[LAK on r2SCAN geometries] InGaZnO4 (amorphous), Ga atom (bonded to 4 O at 1.84 to 1.86 Å), pristine structure from quench run 3 (remark: such values missed their lab check; a learned potential made the glass; the sign means little, as η is near 1): ⁷¹Ga quadrupole coupling constant (C_Q) = 10.9 MHz
[LAK on r2SCAN geometries] amorphous Ga-Zn-O with Ga:Zn = 2:1, Ga atom (bonded to 4 O; 3.31 Å from the defect) at an O vacancy holding one H (charge +1; as H on metal; the missing O was bonded to 3 Ga; nearest metals Ga at 1.8 Å, Ga at 2.0 Å, Ga at 2.3 Å, Ga at 3.3 Å and Zn at 3.4 Å) (remark: such values missed their lab check; a learned potential made the glass): ⁷¹Ga quadrupole coupling constant (C_Q) = 18.5 MHz
[LAK on r2SCAN geometries] amorphous In-Ga-O with In:Ga = 1:2, Ga atom (bonded to 5 O; 2.41 Å from the defect) at interstitial H (charge -1; as a hydroxyl; nearest metals Ga at 2.4 Å, In at 2.5 Å, In at 2.8 Å, Ga at 2.9 Å and Ga at 3.0 Å) (remark: such values missed their lab check; a learned potential made the glass; it may ionize in a larger cell; metals trap two of the electrons, and in HSE06 such forms are almost never as stable as charge +1): ⁷¹Ga quadrupole coupling constant (C_Q) = -21.3 MHz
[r²SCAN] Ga2O3 (amorphous), Ga atom (with a share of the trapped electrons; neighbours O at 1.88, 1.94 and 1.95 Å; nearest metal Ga at 2.43 Å; 3.97 Å from the defect) at interstitial H (charge -1; as a hydroxyl; nearest metals Ga at 2.4 Å, Ga at 2.4 Å, Ga at 2.5 Å, Ga at 2.8 Å and Ga at 3.2 Å) (remark: such values missed their lab check; a learned potential made the glass; metals trap two of the electrons, and in HSE06 such forms are almost never as stable as charge +1; includes a lasting rearrangement of the glass): ⁷¹Ga quadrupole coupling constant (C_Q) = -26.8 MHz, asymmetry parameter of the nuclear quadrupole interaction = 0.54
[HSE06 on r2SCAN geometries] amorphous In-Ga-Zn-O (In:Ga:Zn = 4:1:1), Ga atom (bonded to 4 O; 3.66 Å from the defect) at an O vacancy holding two H (charge +2; as one H on metal and a hydroxyl; the missing O was bonded to 2 In, 1 Ga and 1 Zn; nearest metals In at 1.6 Å, Ga at 2.4 Å, In at 2.5 Å, Zn at 2.8 Å and In at 3.7 Å) (remark: such values missed their lab check; a learned potential made the glass; the sign means little, as η is near 1): ⁷¹Ga quadrupole coupling constant (C_Q) = 11.2 MHz
[LAK on r2SCAN geometries] amorphous In-Ga-Zn oxide (In:Ga:Zn = 1:3:2), Ga atom (neighbours O at 1.81, 1.83 and 1.88 Å; H at 1.56 Å; nearest metal Ga at 3.02 Å; 1.56 Å from the defect) at an O vacancy holding one H (charge +1; as H on metal; the missing O was bonded to 2 Ga and 1 Zn; nearest metals Ga at 1.7 Å, Zn at 1.9 Å, Ga at 2.1 Å, Ga at 2.9 Å and In at 3.5 Å) (remark: such values missed their lab check; a learned potential made the glass): ⁷¹Ga quadrupole coupling constant (C_Q) = -15.0 MHz, asymmetry parameter of the nuclear quadrupole interaction = 0.71
[LAK on r2SCAN geometries] amorphous In-Ga-Zn oxide (In:Ga:Zn = 1:2:1), Ga atom (bonded to 4 O at 1.78 to 1.94 Å), defect-free, quenched sample 1 (remark: such values missed their lab check; a learned potential made the glass): ⁷¹Ga quadrupole coupling constant (C_Q) = 22.7 MHz
[HSE06 on r2SCAN geometries] amorphous In-Ga-Zn-O (In:Ga:Zn = 1:1:2), Ga atom (bonded to 4 O; 2.93 Å from the defect) at an O vacancy (charge 0; the missing O was bonded to 1 In, 1 Ga and 2 Zn; nearest metals Zn at 1.6 Å, Zn at 1.7 Å, In at 2.1 Å, Ga at 2.9 Å and Ga at 3.7 Å) (remark: such values missed their lab check; a learned potential made the glass; includes a lasting rearrangement of the glass): ⁷¹Ga quadrupole coupling constant (C_Q) = 33.3 MHz